Crystal & Space group & Case & Functional & Remark & Result \\
\hline
Ti2AlC & P6_3/mmc & Cl at a vacancy trap on the Ti sublattice, 3-fold Ti-coordinated Cl, one Al transferred from the Al to the Ti sublattice, relative to the defect-free host, chemical potentials from gaseous Cl2 and pure Ti & r2SCAN & not checked against measurements & solution energy (without zero-point energy) 1.60 eV; solution energy (with zero-point energy) 1.62 eV \\
clean GaN(10-10) surface & - & surface Ga atom (bonded to 3 N, and to Cl of the adsorbate; 0.1 Å below the adsorbate-free surface's top heavy atom; Ga-N 1.84 to 1.95 Å, Ga-adsorbate Cl 2.34 Å; one of 2 alike) beside intact adsorbed TaCl5, surface concentration Γ = 1.01 nm⁻² & HSE06 ΔSCF on r2SCAN+rVV10 geometries & its lab check passed, but had no case like this; partly dissociated, with a bond stretched by over 18%; its calibration, in a metal, may not carry over & core-level Ga 2p3/2 binding energy (from the vacuum level of the adsorbate-free surface, calibrated to one measured line) 1121.82 eV \\
wet chemical oxidation of the Si-Si bond of Si(SiH3)F2-SiH3 (Si cluster model) with aqueous H2O2 & - & multistep oxidation in 1 M etchant with 4 extra explicit solvent waters & r2SCAN-D4/SMD//B3LYP-D4 & this method missed its lab check; the change with temperature is unreliable & log10 of the Eyring rate per bond in s⁻¹ (80 °C, 1 mol/L of etchant) 7.9 \\
pristine (111) facet of Au & - & ordered monolayer of the alcohol C18H38O (R-OH → RO* + ½ H2, R = octadecyl) & r2SCAN+rVV10 on rev-vdW-DF2 geometries & not checked against measurements; without the herringbone reconstruction; a small difference, which magnifies errors & reaction energy per added molecule (on going from 3.92 to 4.58 per nm², negative if favourable) -0.8 eV; reaction energy per added molecule (on going from 4.58 to 5.49 per nm², negative if favourable) -0.6 eV \\
amorphous mixed oxide of indium, gallium and zinc in the atomic proportions 1:3:6 & - & O atom (bonded to 1 Ga and 3 Zn; 3.04 Å from the defect) at an O vacancy holding one H (charge +1; as H on metal; the missing O was bonded to 1 In, 1 Ga and 2 Zn; nearest metals Zn at 1.9 Å, Zn at 2.0 Å, Ga at 2.4 Å, In at 2.4 Å and Zn at 2.9 Å) & r2SCAN & such values missed their lab check; a learned potential made the glass & quadrupole coupling C_Q of ¹⁷O 3.98 MHz; field-gradient asymmetry η 0.74 \\
reaction Ni(tmeda)Cl2* → Ni(tmeda)Cl* + Cl* on Ni/Si-terminated NiSi(111) precovered with 3.9 I per nm² & - & 1.54 nm² cell, tmeda: tetramethylethylenediamine & r2SCAN+rVV10//rev-vdW-DF2 & the same calculation in rev-vdW-DF2 missed its lab check on clean surfaces' barriers; may be bound too weakly, as this method favours another spin & activation barrier from the adsorbed reactant 0.28 eV \\
4H-SiC & P63mc & Si on C's site next to interstitial O, on the hexagonal site of C, net spin 0 μB at charge +2 and 1 μB at charge +1, in a metastable form at charge +1 & HISS & one charge is never the lowest (negative U); this method missed its lab check & transition level above valence band (+2/+1) 2.00 eV; transition level below conduction band (+2/+1) 1.68 eV \\
B1 ZrN & - & Ti replacing Zr & PBEsol & not checked against measurements & relaxation volume -4.3 Å³; slope of the formation energy with tensile biaxial strain in the (001) plane 118 meV/%; slope of the formation energy with tensile strain under uniaxial stress along [100] 49 meV/% \\
ligand-exchange pathway from NiCl2 + GeH4 to NiHCl + GeH3Cl in the gas phase & - & - & ωB97M-V//ωB97X-D3(BJ) & not checked against measurements & reaction enthalpy at 298 K 76.1 kJ/mol; Gibbs energy of reaction at 100 °C and 1 bar 64.3 kJ/mol; Gibbs energy of reaction at 200 °C and 1 bar 60.5 kJ/mol; Gibbs energy of reaction at 300 °C and 1 bar 56.5 kJ/mol; Gibbs energy of reaction at 400 °C and 1 bar 52.6 kJ/mol \\
amorphous mixed oxide of indium, gallium and zinc in the atomic proportions 3:2:1 & - & O atom (bonded to 3 In and 1 Ga; 3.06 Å from the defect) at an O vacancy (charge 0; the missing O was bonded to 2 In and 1 Ga; nearest metals In at 1.7 Å, In at 1.9 Å, Ga at 2.6 Å, Ga at 3.1 Å and Ga at 3.4 Å) & r2SCAN & such values missed their lab check; a learned potential made the glass & quadrupole coupling C_Q of ¹⁷O 3.85 MHz; field-gradient asymmetry η 0.28 \\
amorphous In-Ga-O with In:Ga = 3:1 & - & O atom (bonded to 4 In at 2.03 to 2.28 Å), sample 7, generated by quenching, no defect introduced & r2SCAN with semicore states & such values missed their lab check; a learned potential made the glass; the sign means little, as η is near 1 & quadrupole coupling C_Q of ¹⁷O -1.45 MHz \\
Si vacancy with added 3 H near the interface of HfO2/SiO2 on Si0.75Ge0.25(001) strained to Si & - & 3.1 Å into the Si0.75Ge0.25 from interface 1, its upper (001) face against SiO2 & HSE06 & one site in one model; the defect moves or rebonds away from this site; not checked against measurements & passivation reaction energy (negative if exothermic) exchanging atoms with H2 molecules (Fermi level at mid-gap of Si0.75Ge0.25) -2.28 eV \\
InGaZnO4 & P2/m & complex of antisite Zn on the Ga sublattice and a vacant O site, Ga and Zn ordered in rows, charge 0, spin 1/2, on the O site with 2 Ga and 2 Zn at a mean 1.99 Å, about Cs symmetry, nucleus: O with 2 Ga at 1.87 to 1.95 Å and 2 Zn at 2.05 to 2.21 Å, 2.21 Å from the atom with the most spin, mean of 2 alike & r2SCAN on HSE06 geometries & this charge is never the stable one; the sign means little, as η is near 1 & quadrupole coupling eQVzz/h of ¹⁷O 3.16 MHz \\
Si–C bond oxidation by H2O2 in aqueous solution for the Si(OSiH3)(OH)2-CH3 cluster model of low-k organosilicate glass & - & multistep oxidation in 1 M etchant with 3 extra explicit solvent waters & ωB97M-V/SMD//B3LYP-D4 & this method missed its lab check; the change with temperature is unreliable; probably too high, as this functional overestimates saddles with a long O-O bond & Gibbs energy barrier at 80 °C (largest rise from the reactants or any minimum reached first) 181.8 kJ/mol; log10 of the Eyring rate per bond in s⁻¹ (80 °C, 1 mol/L of etchant) -14.0 \\
Ni3Al & Pm-3m & randomly distributed substitutional Ni on Al sites, 48% of Al sites or 12.0 defects per 100 total sites, initial magnetic moments parallel & PBEsol & - & typical distance from Al to the nearest Al 3.47 Å; typical distance from Al to the nearest Ni 2.46 Å; typical distance from Ni to the nearest Ni 2.44 Å \\
Mo & Im-3m & B_i-C_i defect pair, 108-site cell, pair separation 1.64 Å, 3 common host neighbours, B with 6 and C with 6 Mo neighbours & r2SCAN & - & change in the relaxation volume on pairing -2.1 Å³; largest displacement of a host atom 0.88 Å; Bader charge of B -0.34 e; shortest B-Mo distance 2.06 Å; Bader charge of C -1.65 e; shortest C-Mo distance 2.04 Å \\
α-cristobalite SiO2(101) with 4.9 single silanols per nm² & - & reaction O-W(NtBu)2(NMe2)* + H2O → O-W(NtBu)(NHtBu)(NMe2)(OH)* (addition across a double bond; following O-H* + W(NtBu)2(NMe2)2 → O-W(NtBu)2(NMe2)* + HNMe2; the grafted W is bonded to one O of the surface), 1.63 nm² cell & transition-state theory on HSE06-D3(BJ)//r2SCAN+rVV10 & not checked against measurements & log10 of the rate constant of crossing the barrier in s⁻¹ (from the adsorbed state, 300 °C) 7.5; log10 of the rate constant of crossing the barrier in s⁻¹ (from the adsorbed state, 400 °C) 8.2 \\
ZrCl4 adsorbed on Si(100)-(2×1), with one Br on each dimer atom & - & coverage 0.85 per nm², intact & r2SCAN+rVV10 & - & shortest nonbonded distance from adsorbate Zr to surface Br 3.76 Å; largest change in Zr-Cl bond length on adsorption 0.011 Å \\
wurtzite-type GaN with magnesium substituted on 8.33% and hafnium on 8.33% of the cation sites & - & film orientation (0001), +2% biaxial strain, single quasi-random Ga40Mg4Hf4N48 supercell, lowest unconstrained path located for switching 48 formula units & HSE06 on r2SCAN+rVV10 geometries & - & theoretical band gap (at the transition state) 2.72 eV \\
clean rutile SnO2(110) surface & - & etch step ClF3(g) → ClF2 (on 1 O) + F (on 1 Sn) (ClF3 breaking its Cl-F bond), lateral cell size: 1.29 nm² & r2SCAN+rVV10 & not checked against measurements; sensitive to the slab's thickness & adsorption energy before reaction (negative if bound) -1.14 eV; reaction energy (from the separated reactants to the product) -2.41 eV \\
surface reaction Si2Cl6(ad) → SiCl2SiCl3(ad) + Cl(ad) on the Si termination of C54-TiSi2(111) in the presence of 8.8 preadsorbed Br atoms per nm² & - & periodic surface cell of 1.36 square nanometres & RPBE//rev-vdW-DF2 & the surface itself rearranges; the layer rearranges into a lower form than its reference; the layer has a lower arrangement that the search missed; the barrier may be too high, as the path starts above the reactants' lowest state; counts from the reactant's rearranged layer; the top may be too high, as its layer is in a higher form than the reactant's; the search may have missed a lower arrangement of the layer; may include a further rebuilding of the surface; the layer is metastable; the barrier may be too low, as DFT didn't follow the whole path; the reactant is unbound in this method, so this means little & activation barrier from the adsorbed reactant 3.84 eV \\
amorphous In-Ga-O with In:Ga = 1:2 & - & O atom (bonded to 1 In and 3 Ga; to 1 In and 2 Ga without the defect; 2.65 Å from the defect) at an O vacancy (charge +2; the missing O was bonded to 3 Ga; nearest metals Ga at 1.8 Å, Ga at 2.1 Å, Ga at 2.8 Å, In at 3.1 Å and Ga at 3.5 Å) & r2SCAN & not checked against measurements; a learned potential made the glass; without the cell's charged background, about 0.2 eV higher per unit of positive charge; with the core hole its sign may differ & initial-state O 1s binding-energy shift (relative to its element's mean in the defect-free film) 0.11 eV; initial-state O 1s binding-energy shift (relative to the same atom without the defect) 0.33 eV \\
Mn impurity at the fcc Rh Σ9 (221)[1-10] symmetric tilt GB & - & substitutional (Rh replaced), solute loading 1.15 atoms per nm² & LDA + Landauer transport & the same calculation in r2SCAN missed its lab check on pure metals' clean boundaries; what a magnetic solute adds depends strongly on the functional; may not be converged & specific resistance of one spin channel alone (spin up) 0.825 fΩ m²; specific resistance of one spin channel alone (spin down) 0.912 fΩ m² \\
wz-ZnO with a cation-site Cd concentration of 8.33% & - & (0001) film, -3% epitaxial strain, one Zn44Cd4O48 SQS supercell, single-domain state & r2SCAN+rVV10 & not checked against measurements & elastic constant C11 203 GPa; elastic constant C12 137 GPa; elastic constant C13 131 GPa; elastic constant C33 275 GPa; elastic constant C44 27 GPa \\